Calculated properties

At the r2SCAN+rVV10 level, a single Ir adatom at an A step (with a square microfacet) of Au(111) (remark: this method missed its lab check on metal adatoms; one such structure, met by chance) shows an adsorption energy from the free atom, once it has entered or rearranged the surface of -5.984 eV.